Calculated properties

crystal & space group & case & theory & result \\
\hline
Ta$_{2}$ZrC$_{3}$ & C2/c & - & DFT-r2SCAN & D$_{calc}$ 11.57 g/cc; mean NN distance 2.244 Å; cell parameter a 5.565 Å; unit-cell parameter b 9.627 Å; cell length c 5.558 Å; β (conventional cell) 109.5 degrees \\
Ag$_{3}$Li & P6$_{3}$/mmc & +2% biaxial strain in the (0001) plane & DFT-PBEsol & average volume per atom 16 Å³ per atom \\